Calculated properties

* rhombohedral BaPdAgIn (R3m): WC density of states within about 0.2 eV of the Fermi level 0.579 states/eV per atom, mean Fermi velocity 5.571 10⁵ m/s